According to r2SCAN+U, CuAl8W7O32 [C2] (remark: the magnetic order is undecided) has a total magnetic moment per atom of 0.02 Bohr magnetons per atom.
According to r²SCAN, Fe7Ge3 [C2/m] has a total magnetic moment per atom of 1.84 Bohr magnetons per atom.
At the B3LYP level, ordered PbHf0.125Ti1.875O6 [Cm] shows a total magnetic moment per atom of 0.00 Bohr magnetons per atom.
At the HSE level, Cu8Ti15NbO40 [P1] shows a total magnetic moment per atom of 0.05 Bohr magnetons per atom.